Simulation summary

WPBr (space group P-6m2)
functional: PBE+D3(BJ)
electronic DOS in a window of about ±0.2 eV centered on the Fermi energy: 0.835 states/eV per atom

Ga2Ni2Sn (space group P4/mbm)
functional: PBE
electronic DOS in a window of about ±0.2 eV centered on the Fermi energy: 0.436 states/eV per atom

Sb (space group Fm-3m)
functional: LDA
electronic DOS in a window of about ±0.2 eV centered on the Fermi energy: 0.683 states/eV per atom
average vF: 14.07 10⁵ m/s

LiAu2Sb2 (space group I4/mmm), at 1 GPa
functional: r2SCAN
electronic DOS in a window of about ±0.2 eV centered on the Fermi energy: 0.228 states/eV per atom